When O in-diffusion at the Mo/Si-terminated tetragonal MoSi₂(110) surface (5.6 O/nm² (3/cell), weakest-bound adatom, surface → subsurface (≤ 2.15 Å deep), most stable site of each, rest on the surface) is calculated with BEEF-vdW + harmonic transition-state theory on rescaled rev-vdW-DF2 geometries and vibrations (remark: not checked against measurements; the saddle leads to a state with another adatom moved), the decadic logarithm of the 200 °C rate coefficient in s⁻¹ is -7.6, the decadic logarithm of the 300 °C rate coefficient in s⁻¹ is -4.0 and the decadic logarithm of the 400 °C rate coefficient in s⁻¹ is -1.4.

We ran RPBE + harmonic transition-state theory on rescaled rev-vdW-DF2 geometries and vibrations on inward N transport at the C54-TiSi₂(131) surface terminated by both Si and Ti (axes a < b < c, the most weakly bound atom of an adsorbed layer of 9.5 N atoms/nm² (7 per cell), with the others left on the surface, from its most stable site up to 2.15 Å deep to that 2.15 to 4.3 Å deep) (remark: not checked against measurements; the layer reconstructs the surface, and other reconstructions may be lower) and found that its decadic logarithm of the 200 °C rate coefficient in s⁻¹ is -8.1, its decadic logarithm of the 300 °C rate coefficient in s⁻¹ is -4.4 and its decadic logarithm of the 400 °C rate coefficient in s⁻¹ is -1.8.